First-principles data

trigonal HfZrVN3 (hafnium zirconium vanadium nitride) (P-3m1), P-3m1-type order, 0% pairs of dissimilar atoms; DFT (LDA); heat of formation -1.88 eV per atom
trigonal Hg2AgF3 (mercury silver fluoride) (P-3m1); DFT-PBEsol; volume per atom 14.9 Å3/atom
Mg4SnGeSi2N8 (P1), -1% uniaxial strain along [001]; MACE-MPA-0 (machine-learned potential); volume per atom 12.0 Å3/atom
MgZnO2 (Cm), +1.5% biaxial strain in the (001) plane, other dimensions held; DFT-PBEsol (remark: without LO-TO splitting); highest Γ-point phonon frequency 520 cm-1
tetragonal V2O5 (vanadium oxide) (I4/mmm); DFT (LDA); D_calc 2.894 g/cm^3; ⟨d_NN⟩ 1.764 Å; lattice parameter a 4.900 Å; length of lattice vector c 8.693 Å; mean distance between the vanadium site and the 5 closest atoms 1.776 Å; vs measured: V2O5 (orthorhombic, Pmmn): density 3.371 g/cm³ (293 K, calculated from X-ray cell)
GeSe, two-dimensional crystal; DFT-PBE; lattice parameter a 3.669 Å; ⟨d_NN⟩ 2.564 Å; thickness between the outermost atoms 1.444 Å; shortest bond length from Se to its first coordination sphere 2.564 Å; longest Se–neighbour distance in the first coordination sphere 2.564 Å
orthorhombic Hg4SeTe2S (Aem2), (001) plane strained biaxially by -2.25%; DFT-PBEsol; energy difference ΔE with respect to the unstrained lattice 3.828 meV atom⁻¹; mean in-plane stress σ_∥ (positive = tensile) -0.889 GPa
hexagonal Ti3V2Si3 (titanium vanadium silicide) (P6_3/mcm); DFT-PBEsol; volume per atom 14.0 Å3/atom
body-centered cubic Mo; DFT-PBE; D_calc 10.11 g/cm^3; ⟨d_NN⟩ 2.736 Å; lattice parameter a 3.159 Å; mean distance between the molybdenum site and the 8 closest atoms 2.736 Å; vs measured: density 10.2 g/cm³ (cubic), a = 3.14 Å
Pd5PbGa (R3m); DFT-PBEsol; volume per atom 16.3 Å3/atom
TaZrSi2 (R-3m), -2% biaxial strain in the (0001) plane; DFT-PBEsol; volume per atom 17.5 Å3/atom
tetragonal PbGe3 (lead germanide) (P-4m2), cell parameters taken from SnGe3; DFT-PBEsol (remark: doubtful); DOS within ~0.2 eV of E_F 0.091 states/eV per atom
HfZrFeAl (F-43m); DFT-PBEsol; volume per atom 16.4 Å3/atom
trigonal Zr2SSe2Te (P3m1), cell parameters taken from Mo2SSe2Te; r²SCAN+D3(BJ) (remark: doubtful); DOS within ~0.4 eV of E_F 0.551 states/eV per atom
wurtzite AlN (P63mc), +1.6% uniaxial strain along [0001], other dimensions held; DFT-r2SCAN; effective mass of electrons 0.30 mₑ
tetragonal Ag2CuAl intermetallic (P4/mmm); DFT-PBEsol (remark: without LO-TO splitting); highest Γ-point phonon frequency 258 cm-1
SnHgSTe (R3m); PET-OMAD-S (machine-learned potential); heat of formation -0.10 eV per atom
W3S4Se2, two-dimensional crystal, biaxial in-plane strain ε = +4.5%; Stillinger-Weber (force field); energy difference ΔE with respect to the unstrained lattice 51.14 meV atom⁻¹; avg. in-plane σ_2D (tension > 0) 5.627 N/m
B2 RuTi (Pm-3m), +2.4% [110] uniaxial strain, lateral dimensions fixed; DFT-r2SCAN; DOS within ~0.2 eV of E_F 0.223 states/eV per atom; average Fermi velocity 7.217 10⁵ m/s; energy difference ΔE with respect to the unstrained lattice 8.464 meV atom⁻¹; tension-positive uniaxial stress 8.489 GPa
orthorhombic Ag3Cu4Al5 intermetallic (Cmm2), pressure: 10 GPa; DFT-PBEsol (remark: doubtful); DOS within ~0.4 eV of E_F 0.273 states/eV per atom
β-FeBiO3 (Pnma); revPBE; total magnetic moment per atom 0.87 μB per atom; vs measured: FeBiO3 (perovskite): saturation moment per atom 0.01 μB (in a saturating field, 5 K, weak ferromagnetism of canted antiferromagnet, epitaxial film, SQUID magnetometry)
monoclinic MnAu2F8 (manganese gold fluoride) (P2_1/c); PBE+U; heat of formation -1.86 eV per atom
tetragonal SrSnTi2Se6 (strontium tin titanium selenide) (P4/mmm), pressure: 1.5 GPa; DFT-PBEsol (remark: doubtful); DOS within ~0.2 eV of E_F 0.383 states/eV per atom
SnSSe, two-dimensional crystal, biaxial in-plane strain ε = +3%; PET-OMAD-S (machine-learned potential); lowest optical-branch frequency at the BZ center (negative for an imaginary mode) 131.4 cm-1